When Co_Au in cubic Au (space group Im-3m, #229) (1.85% Co) is calculated with r²SCAN, the cell length a is 3.272 Å, the average nearest-neighbor distance at the 8-coordinate dopant site is 2.738 Å and the volume change per atom is -0.641 %.

When Cu_Zn in hexagonal intermetallic SrMgZn (space group P-6m2, #187) (1 in 12) is calculated with r²SCAN, the cell length a is 4.840 Å, the cell parameter along the c axis is 4.273 Å, the average nearest-neighbor distance at the 3-coordinate dopant site is 2.808 Å and the volume change per atom is -1.407 %.

When rhombohedral CdZn5S5Se (space group R3, #146) is calculated with HSE06, the cell length a is 6.787 Å and the cell parameter along the c axis is 19.26 Å.

We ran r²SCAN on monoclinic La6GeBi2Te3 (space group C2/m, #12) and found that its cell length a is 20.11 Å, its unit-cell parameter b is 4.601 Å and its cell parameter along the c axis is 9.268 Å.

We ran PBEsol on a (100) film of RhPd4Ni4 (about 8 Å thick (on the ordered crystal's own axes)) and found that its cell length a is 3.658 Å, its unit-cell parameter b is 7.932 Å, its mean nearest-neighbour distance is 2.487 Å and its thickness between the outermost atoms is 6.660 Å.

We ran r²SCAN on rhombohedral strontium nickel silicide (SrNiSi2) (space group R-3m, #166) and found that its cell length a is 3.909 Å and its cell parameter along the c axis is 17.17 Å.

We ran r²SCAN on rhombohedral ordered Mg0.375Cd0.625S (space group R3m, #160) and found that its cell length a is 4.100 Å and its cell parameter along the c axis is 80.31 Å.

When Br substituting for B in AlB2-type NbB2 (space group P6/mmm) (25% Br) is calculated with r²SCAN, the cell length a is 3.221 Å, the cell parameter along the c axis is 4.522 Å, the average nearest-neighbor distance at the 3-coordinate dopant site is 2.688 Å and the volume change per atom is 46.73 %.